DFT results

gaseous Nb(OH)3, name: trihydroxoniobium
functional: ωB97M-V//ωB97X-D3(BJ)
Nb 5s AO contribution to the excess-electron MO (optimized anion): 49 %
Nb 4d AO contribution to the excess-electron MO (optimized anion): 42 %
fraction of the relaxed anion's excess-electron orbital outside the occupied free-atom shells: 5 %
r.m.s. radius of the attached electron's orbital in the geometry-optimised anion: 2.4 Å

gaseous Nb(OEt)2, name: diethoxoniobium
functional: ωB97M-V//ωB97X-D3(BJ)
Nb 5s AO contribution to the excess-electron MO (optimized anion): 71 %
Nb 4d AO contribution to the excess-electron MO (optimized anion): 24 %
r.m.s. radius of the attached electron's orbital in the geometry-optimised anion: 2.6 Å